Li4GaCr3O8 in P2/m, monoclinic was studied in r2SCAN+U, where its computed band gap in the presence of spin-orbit coupling equals 3.61 eV. ottemannite Sn2S3 in Pnma (temperature: 600, carriers: electrons, doping: 19) was studied in r2SCAN's bands with HSE06+D3's correction to the gap (with spin-orbit coupling), where its computed band gap in the presence of spin-orbit coupling equals 1.05 eV. In the lab, Sn2S3 (Pnma) shows a band gap of 1.09 eV.